{"compound": "Hf3SnO8", "space_group": "Pmm2", "method": "LDA", "calculated band-gap energy [eV]": 2.81}
{"compound": "CsPbBr2I", "space_group": "P4/mmm", "system": "+0.8% biaxial strain in the (100) plane", "method": "PBE+D3", "calculated band-gap energy [eV]": 1.39}
{"compound": "TaSbO5", "space_group": "Pm", "method": "r2SCAN", "calculated band-gap energy [eV]": 1.88}
{"compound": "indium gallium nitride InGa5N6", "space_group": "Cm", "system": "-1.5% biaxial strain in the (001) plane", "method": "PBEsol", "calculated band-gap energy [eV]": 1.28}
{"compound": "KZnCO3F", "space_group": "P-6m2", "method": "GW (G0W0@PBE)", "calculated band-gap energy [eV]": 3.60}
{"compound": "strontium hafnium titanium oxide Sr3HfTi2O9", "space_group": "P4/mmm", "system": "-2.4% uniaxial strain along [001]", "method": "r2SCAN", "calculated band-gap energy [eV]": 2.26}
{"compound": "calcium titanium manganese oxide Ca2Ti2MnO8", "space_group": "C2/m", "system": "-1% biaxial strain in the (001) plane", "method": "r2SCANh", "calculated band-gap energy [eV]": 3.84}
{"compound": "L10 ZnPt", "method": "LDA", "calculated band-gap energy [eV]": 0.00}